Calculated properties

vdW-DF-C09 gives Co₂BiAsS₂ (P2₁, monoclinic) (on the lattice of Ir2BiAsS2) a theoretical direct band gap of 0.488 eV.
r2SCAN meta-GGA gives Mg2ZnCdO4 (C2/m) a theoretical direct band gap of 2.928 eV.
DSH gives ordered Ba₂.₅Sr₀.₅Ti₂O₇ (Amm2, orthorhombic) (+1% uniaxial strain along [001]) a theoretical direct band gap of 4.448 eV.
HSE06 hybrid DFT predicts that Sc₃Ga₂Al₂N₇ (R3m, rhombohedral) (+1.2% uniaxial strain along [11-20]) has a theoretical direct band gap of 2.481 eV, a directionally averaged hole effective mass (harmonic mean) of 0.573 m0, a strain-induced change in total energy of 1.703 meV per atom and a longitudinal stress in uniaxial tension (+) or compression (−) of 4.569 GPa.
HSE06 hybrid DFT predicts that CuCPS (R3m) has a theoretical direct band gap of 2.827 eV.
evGW@r²SCAN gives ordered K₀.₅Na₀.₅Zn₀.₅Cd₀.₅Sb₀.₅P₀.₅ (P3m1, trigonal) a theoretical direct band gap of 1.109 eV and a median ħω of optical transitions of 4.015 eV.
SCC-DFTB+LJ (tight binding) gives C34H22S4 (C2/m) a theoretical direct band gap of 1.015 eV.
HSE06+D3 gives C₇H₄F₂Se (P2₁/m, monoclinic) (at 0.5 GPa) a theoretical direct band gap of 2.116 eV.